Computed values

Calculations on LiYSe2 [R-3m] with DFT-HSE06 yield a theoretical smallest valence-to-conduction band separation at the same k-point of 3.63 eV.